Computed values

InGaZnO4 (amorphous), O atom (bonded to 1 In and 2 Ga; 2.73 Å from the defect) at an O vacancy holding one H (charge -1; as H on metal; the missing O was bonded to 1 In, 2 Ga and 1 Zn; nearest metals Zn at 1.8 Å, Ga at 2.2 Å, Ga at 2.4 Å, In at 2.5 Å and Ga at 2.9 Å)
functional: r²SCAN
remark: such values missed their lab check; a learned potential made the glass; it may ionize in a larger cell; metals trap two of the electrons, and in HSE06 such forms are almost never as stable as charge +1; includes a lasting rearrangement of the glass
NQCC C_Q for ¹⁷O: 5.06 MHz
ηQ: 0.23

silicon-doped wurtzite Al0.67Sc0.33N (6.25% of the cation sites) with 2.08% compensating cation vacancies, unstressed, disorder represented by a single Al28Sc16Si3N48 quasirandom cell
functional: r2SCAN+rVV10
effective coordination number (ECN) of N: 3.6
average bond length lav of N: 1.925 Å

clean Ru(0001) single-crystal surface, ordered monolayer of the thiol C11H25NS (R-SH → RS* + ½ H2, R = 11-aminoundecyl), packing density 5.29 molecules/nm², 1 per supercell
functional: optB88-vdW on rev-vdW-DF2 geometries
remark: not checked against measurements
reaction energy per molecule relative to the uncoated surface and gas-phase molecules (negative = favorable): -3.33 eV

non-crystalline SiCN hydrogenated to 39 at.% H (cell formula Si36N22C28H54), one NH3 molecule, one amorphous cell, at the diffusion path's bottleneck, nearest atom 1.9 Å from its center in the gas-free matrix, minimum penetrant–matrix distance N–H 2.02 Å
functional: transition-state theory on r2SCAN+rVV10
remark: not checked against measurements; the glass is a bond-switching model; uncertain by an order of magnitude or more; a real film may be far more permeable
log10 permeability coefficient (mol m⁻¹ s⁻¹ Pa⁻¹) for that cell at 200 °C, dilute gas: -18.3
log10 permeability coefficient (mol m⁻¹ s⁻¹ Pa⁻¹) for that cell at 400 °C, dilute gas: -17.4